DFT results

Task: estimate the HSE06 (on a learned potential's structures, which DFT didn't relax again where its forces were small, with any size correction from that potential's own relaxations, and in HSE06's lattice) result for FeLi₂O₂ (C2/m, no. 12) (ion: Li, by: vacancy, directions: 1).
Answer: E_m(V_Li) along the lowest-barrier path (HSE06) 0.27 eV